DFT (PBEsol) gives a Zn-for-Al substitution in AlFe4Si3 in P4/mmm (site fraction 1/4) a DOS within ~0.4 eV of EF of 0.593 states/eV per atom.

DFT (r2SCAN) gives a neutral Ir-on-La antisite in La2FeIr4Ge3 in P-4m2 (30-atom cell) (remark: not the ground state) a DOS within ~0.4 eV of EF of 0.573 states/eV per atom, a spin polarization around the Fermi energy of -21.49 %, a net spin magnetization integrated over the cell of 9.641 μB and a largest single-site spin moment (m_max) of 3.182 μB.

DFT (r2SCAN) gives Ca2Sr5 in C2/c a DOS within ~0.4 eV of EF of 1.413 states/eV per atom.

DFT (r2SCAN) gives a Sb-for-Ni substitution (site 1 of 2) in Ni3GeS4 in I-42m (site fraction 1/12) a DOS within ~0.4 eV of EF of 0.690 states/eV per atom.

DFT (PBEsol) gives a neutral H interstitial in CdNaK2F6 in I4/m (calculated in a cell of 30 atoms) (remark: doubtful: the average over energy may be far from the value at the Fermi level itself, and can even change the other way) a DOS within ~0.4 eV of EF of 0.442 states/eV per atom.

mBEEF gives Ni substituting for Cu (8-fold site) in Ag5Cu4 in I4/mmm (25% Ni) a DOS within ~0.4 eV of EF of 0.396 states/eV per atom.

r2SCAN+rVV10 predicts that a Sb-for-Te substitution (site 3 of 4) in Mo2NbSe2Te4 in P3m1 (site fraction 1/16) (remark: doubtful: the cells may differ in a second way, such as a distortion that only some of them made, so their differences needn't come from the stated change) has a DOS within ~0.4 eV of EF of 0.528 states/eV per atom.

r2SCAN+rVV10 predicts that a Ta-for-Ni substitution in Cu3Au-type Ni3Pt (site fraction 1/24) has a DOS within ~0.4 eV of EF of 1.091 states/eV per atom, a spin polarization around the Fermi energy of -68.57 %, a net spin magnetization integrated over the cell of 19.93 μB and a largest single-site spin moment (m_max) of 0.958 μB.